First-principles data

PbGe3S4 [Pm]
functional: r2SCAN meta-GGA
formation enthalpy: -0.3 eV atom⁻¹

ordered Hg0.75Zn0.25Te [#121]
functional: HSE06+D3
formation enthalpy: -0.3 eV atom⁻¹

Ba5SrLa2Fe4O15 [#9]
functional: r²SCAN+U
formation enthalpy: -2.7 eV atom⁻¹

NiTiTe2 [#53]
functional: r²SCAN+rVV10
formation enthalpy: -0.7 eV atom⁻¹

BaGa2As2 [P21/c]
functional: r²SCAN+rVV10
formation enthalpy: -0.8 eV atom⁻¹

Sc3SiTe2 [#12]
functional: r2SCAN meta-GGA
formation enthalpy: -1.2 eV atom⁻¹

NiAs-type CuSn
functional: r²SCAN+rVV10
formation enthalpy: 0.0 eV atom⁻¹

MoGa31Sb8As24 [#8]
functional: r²SCAN+rVV10
formation enthalpy: -0.3 eV atom⁻¹

Ba2Ag2Te3 [#12]
functional: r2SCAN meta-GGA
formation enthalpy: -1.2 eV atom⁻¹

Mg2ZnTe3 [#9]
functional: r²SCAN+rVV10
formation enthalpy: -0.8 eV atom⁻¹

CoSbS [#198]
functional: r2SCAN meta-GGA
formation enthalpy: -0.3 eV atom⁻¹

HfTiZnN [P63mc]
functional: r2SCAN meta-GGA
formation enthalpy: -1.1 eV atom⁻¹